DFT results

According to r2SCAN on HSE06 geometries, chromium incorporated on the gallium sublattice (Cr<sub>Ga</sub>) in IGZO (P2/m, no. 10) (Ga and Zn ordered in rows, charge +1, spin 1, about Cs symmetry, nucleus: Cr with 5 O at 1.75 to 2.09 Å, part of the defect and with the most spin) has a net spin on the atom (in its Voronoi cell) of 1.904 electrons. According to RPBE, substitutional S on the Sc site at the Σ5 (310)[001] symmetric tilt grain boundary in L1₂-ordered Al<sub>3</sub>Sc (solute coverage of one atom per 1.06 nm²) (remark: not checked against measurements) has a Rice-Wang change in the work of separation per solute atom (negative if embrittling) (solute left where the cleavage finds it) of -1.28 eV. According to r2SCAN, a single vacancy at the (311) surface of face-centered cubic aluminum (unreconstructed surface) (remark: not checked against measurements) has a formation energy (against the bulk) of 0.19 eV. According to ωB97M-V//r2SCAN+rVV10, the ligand transfer F* + SiCl3(CH3) → Cl* + SiFCl2(CH3), which hands Cl to a top Hf atom (originally bonded to 5 F and 3 O) on fluorinated monoclinic HfO2(-111), with 18.3 F per nm² (1.31 nm² cell) (remark: not checked against measurements; the product has a lower form; the starting site has a lower form; the surface is metastable, as it has a lower form) has a reaction energy (from the separated reactants to the separated products) of 0.72 eV and a desorption energy of the gaseous product of 1.10 eV. According to r2SCAN+rVV10, the band of the Ge-H stretch of GeH bonded to three Ge (2 modes per cell) at the reacting site before the step Ge-H* + HfCl4 → Ge-HfCl3* + HCl on Ge(100)-(2×1) with the dangling bond of each dimer atom saturated by H (1.3 nm² surface cell) (remark: not checked against measurements; this method's intensities are noisy on Si and Ge, and weak ones by twofold or more) has an infrared intensity (per cell, field normal to the surface) of 58 km/mol. At the r2SCAN with half a core hole level, an O atom (of a hydroxyl; neighbours In at 2.19 Å (which has 6 O), In at 2.20 Å (6 O); H at 0.983 Å; 0.98 Å from the defect) at interstitial H (charge +1; as a hydroxyl; nearest metals In at 2.4 Å, In at 2.8 Å, In at 2.8 Å, In at 2.9 Å and Ga at 3.0 Å) in amorphous In-Ga-Zn-O (In:Ga:Zn = 4:1:1) (1 eV line broadening, absolute energy scale set by the measured peak of ZnO) (remark: such values missed their lab check; a learned potential made the glass) shows an onset of the O K-edge absorption (where the cross-section reaches 0.25 Mb) of 532.85 eV, a centroid of the O K-edge absorption (over 528 to 548 eV) of 539.69 eV, a peak energy of the O K-edge absorption (1st of 2 peaks) of 534.4 eV and a peak energy of the O K-edge absorption (2nd of 2 peaks) of 539.6 eV. At the r2SCAN level, the (11-21) symmetric tilt boundary about the [1-100] axis in hexagonal close-packed Zr (remark: r2SCAN puts another bulk phase lower) shows a radius of the largest interstitial hole, to the nearest nucleus of 2.26 Å. At the B2GP-PLYP-D3(BJ)//ωB97X-D3(BJ) level, IrBr<sub>3</sub>⁻ formation by electron attachment to gas-phase IrClBr<sub>3</sub> with loss of a neutral chlorine atom (remark: not checked against measurements; a ground state's spin is unsure) shows a thermochemical threshold energy at 0 K of -0.90 eV. At the detailed balance with unit sticking on rev-vdW-DF2 level, H<sub>2</sub>* on Ir(211) (remark: this method missed its lab check on binding energies; some starts fell apart, so it may be short-lived) shows a log10 of the desorption rate constant in s⁻¹ (200 °C) of 11.6, a log10 of the desorption rate constant in s⁻¹ (300 °C) of 11.6 and a log10 of the desorption rate constant in s⁻¹ (400 °C) of 11.5. At the r2SCAN+rVV10 level, single Cs atom on freestanding graphene with a divacancy whose 4 edge carbons each bind a single H (saddle-point geometry for through-sheet diffusion) shows a distance from the sheet's mid-plane of 0.00 Å, a Bader charge of Cs of 0.82 e, a shortest Cs-H distance of 2.48 Å, a shortest Cs-C distance of 2.56 Å and a deformation energy of the sheet of 5.52 eV. According to r2SCAN ΔSCF on r2SCAN+rVV10 geometries, an N atom (in C8H26N4Zr; bonded to H, 2 C and Zr) of reacted Zr(NMe2)4 (turned into C8H26N4Zr (with H2 from the slab, on O)) on α-cristobalite SiO<sub>2</sub>(101) surface with 4.9 single silanol groups per nm² (adsorption density 0.61 nm⁻²) (remark: its lab check passed, but had no case like this; other products may be lower) has a core-level N 1s binding energy (from the vacuum level of the adsorbate-free surface, calibrated to one measured line) of 405.70 eV. According to r2SCAN-D4/SMD//B3LYP-D4, Si–O bond cleavage in Si(NH<sub>2</sub>)(OH)<sub>2</sub>-OSiH<sub>3</sub> (silicon oxynitride cluster model) by H2O in aqueous solution (in neat water with 3 additional explicit waters, associative route) (remark: this method missed its lab check; the change with temperature is unreliable; probably overstates the barrier, as another protonated group would leave first) has a log10 of the Eyring rate per bond in s⁻¹ (80 °C, in pure water) of 3.8 and a log10 of the Eyring rate per bond in s⁻¹ (160 °C, in pure water) of 4.7.